Ge2SSeTe2 (space group P3m1) by HSE06+D3(BJ) => computed band gap 0.00 eV
Nb2Cu (space group I4/mcm) by SevenNet-0 (machine-learned potential) => formation energy per atom 0.05 eV/atom
tetragonal Ni2C (space group I4/mcm) by HSE06 (remark: doubtful; without LO-TO splitting) => highest-frequency Γ mode without LO–TO splitting 397 1/cm
orthorhombic CdHgS2 (space group Pmc21), in the MgHgS2 lattice by r2SCAN => average nearest-neighbor distance 2.501 Å, average of the 4 shortest interatomic distances from the Cd site 2.497 Å
tetragonal AgMn2TlTe4 (space group I-42m) by HISS (remark: without LO-TO splitting) => highest-frequency Γ mode without LO–TO splitting 187 1/cm
rhombohedral Ta3C2 (space group R-3c) by PBEsol => formation energy per atom -0.65 eV/atom
GaAl4As2Sb3 (space group I-4m2) by r2SCAN => bulk modulus 62 GPa
Ca3Ru2Au (space group P4/mmm) by LDA+SOC (remark: doubtful) => magnetic moment 0.31 μB/atom